Simulation summary

PBEsol run on (11-20)-oriented HgCdAsI surface (R3m, no. 160), 9.2 Å film finished: conduction band minimum below the vacuum level = 3.99 eV
HSE06 run on Hf2ZrS2Se4, Nb substituting for Hf (next to 1 S and 5 Se) in a sheet, 1 in 6 finished: conduction band minimum below the vacuum level = 5.13 eV
PBEsol run on (11-20)-oriented AuScGe surface (P63mc, no. 186), 8.6 Å film finished: conduction band minimum below the vacuum level = 4.13 eV
HSE06 run on MgGeBr6 (R3, no. 146), 2D slab, 1 layer finished: conduction band minimum below the vacuum level = 5.32 eV
revPBE run on (110)-oriented Pb2SSe surface (P4/mmm, no. 123), 12.2 Å film finished: conduction band minimum below the vacuum level = 3.10 eV
PBEsol run on (10-10)-oriented AlIn5N6 surface (P31m, no. 157), 5.2 Å film finished: conduction band minimum below the vacuum level = 4.74 eV
r2SCAN+rVV10 run on (010)-oriented GeZrO4 surface (Cmmm, no. 65), 10.0 Å film finished: conduction band minimum below the vacuum level = 6.02 eV
LDA run on (11-20)-oriented Zn2CdTe3 surface (P3m1, no. 156), 4.3 Å film finished: conduction band minimum below the vacuum level = 3.35 eV
PBEsol run on (010)-oriented SnHfO4 surface (Cmmm, no. 65), 13.8 Å film finished: conduction band minimum below the vacuum level = 5.72 eV
PBE run on GeSi2 (C2/m), (100) surface, 17.7 Å film, hydrogen-capped finished: conduction band minimum below the vacuum level = 3.73 eV
r²SCAN run on (10-10)-oriented Ga6AsP2Sb3 surface (P31m, no. 157), 18.7 Å film finished: conduction band minimum below the vacuum level = 4.21 eV
AM05 run on (100)-oriented anatase-type ZrO2 surface (I41/amd, no. 141), 10.1 Å film finished: conduction band minimum below the vacuum level = 2.79 eV [expt.: ZrO2 (phase not stated): electron affinity = 2.4 eV]
HSE06@PBE run on (100)-oriented monoclinic AlGaO3 surface (C2/m, no. 12), 5.9 Å film finished: conduction band minimum below the vacuum level = 3.55 eV
r²SCAN run on (10-10)-oriented wurtzite InN surface (P63mc, no. 186), 9.2 Å film finished: conduction band minimum below the vacuum level = 4.77 eV [expt.: InN (P63mc): electron affinity = 5.8 eV]
PW91 run on SnSiO4, (010)-oriented slab, about 9 Å thick ({100} on the underlying tetragonal axes) finished: conduction band minimum below the vacuum level = 5.83 eV
revTPSS run on rutile GeO2 (P42/mnm), (001) surface, 7.2 Å film finished: conduction band minimum below the vacuum level = 6.27 eV